First-principles data

| Compound | Symmetry | Case | Functional | Magnetic moment of Pd (in the lowest state) [μB] | Relaxation volume (in the lowest state) [Å³] | Shortest Pd-Al distance (in the lowest state) [Å] | Shortest Pd-V distance (in the lowest state) [Å] |
|---|---|---|---|---|---|---|---|
| vanadium aluminium carbide | P63/mmc, hexagonal | palladium hopping between interstitial positions | DFT-r2SCAN | 0 | 18.0 | 2.19 | 2.74 |